Q: What does r2SCAN give for a (0001)-oriented Hf$_{5}$Pb$_{3}$B surface (P6$_{3}$/mcm, #193)?
A: The vacuum work function is 3.50 eV.

Task: estimate the r2SCAN result for the (011) surface of Ag2HgGeS4 (Pc).
Answer: surface energy σ 0.23 J/m2

Q: What does r²SCAN+rVV10 give for a (112)-oriented Ce$_{5}$Sn$_{3}$ surface (I4/mcm, #140)?
A: The vacuum work function is 3.30 eV.

Task: estimate the r2SCAN result for a (211)-oriented Sc$_{4}$Pd$_{3}$In surface (Im$\bar{3}$m, #229).
Answer: surface energy σ 1.25 J/m2